Simulation summary

r²SCAN gives La4Zn2O [I4/mmm] a bulk modulus of 58 GPa.
r²SCAN predicts that Cd3Ru2O9 [P-1] has a bulk modulus of 75 GPa.
r²SCAN predicts that YMn4Al8 [I4/mmm] has a bulk modulus of 96 GPa.
r²SCAN predicts that Al2CTe [I-42d] has a bulk modulus of 96 GPa.